* Na$_{2}$PdO$_{3}$ in C2/m: r2SCAN E$_{f}$ -1.2 eV/atom
* MgV$_{5}$O$_{10}$ in P1: r2SCAN+U E$_{f}$ -2.5 eV/atom
* Fe$_{2}$O(SO$_{4}$)$_{2}$ in C2/m: r2SCAN+U E$_{f}$ -1.6 eV/atom
* SrBiF$_{5}$ in C2/c: r2SCAN E$_{f}$ -3.3 eV/atom
* Cs$_{2}$Pd$_{3}$Se$_{4}$ in Fmmm: r2SCAN+rVV10 E$_{f}$ -0.9 eV/atom
* cryolite-type Na$_{3}$ScCl$_{6}$: r2SCAN E$_{f}$ -2.2 eV/atom
* CaNi$_{3}$CoO$_{8}$ in R$\bar{3}$m: r2SCAN+U E$_{f}$ -1.3 eV/atom
* Ge3(PO4)F3 in P1: r2SCAN E$_{f}$ -2.0 eV/atom
* CoPdF$_{6}$ in R$\bar{3}$: r2SCAN+U E$_{f}$ -1.8 eV/atom
* Sr$_{2}$LaIrO$_{6}$ in P2$_{1}$/c: r2SCAN E$_{f}$ -2.5 eV/atom
* Sc3RhO6 in R-3: r2SCAN E$_{f}$ -3.1 eV/atom
* Li4Be3(PO4)3Cl in P-43n: r2SCAN E$_{f}$ -2.7 eV/atom